First-principles data

crystal  space group  case  functional  remark  net spin moment [μ_B/atom]
CuZn$_{2}$O$_{3}$  Cm, #8  -  vdW-DF-C09  -  0.0
MoV3O8  C2/m  -0.75% biaxial strain in the (001) plane  DFT-HSE06  -  0.4
Sn$_{5}$HfCr$_{4}$O$_{15}$  Cm, #8  -  PBE+U  -  0.4
Fe$_{3}$CoNi  Fmm2, #42  -  DFT-PBE  -  2.0
NaNiZrF7  Cmcm  -  DFT-r2SCAN  -  0.2
Pb2TiRuO6  Pmm2  +1.6% biaxial strain in the (001) plane  DFT-HSE06  -  0.2
Fe$_{2}$Si  P$\bar{3}$m1, #164  -  DFT-PBEsol  -  0.7
K$_{6}$Mn$_{7}$O$_{14}$  R$\bar{3}$, #148  -  DFT-r2SCAN  -  1.0
ErAs  Fm$\bar{3}$m, #225  -  DFT-PBEsol  not the ground state  1.4
cubic NdCoO$_{3}$  -  -  DFT (LDA)  doubtful  0.7
Cu$_{2}$CoNi  P2/m, #10  -  DFT-PBE  -  0.5
KNdTe$_{2}$  R$\bar{3}$m, #166  -  DFT-PBEsol  -  0.8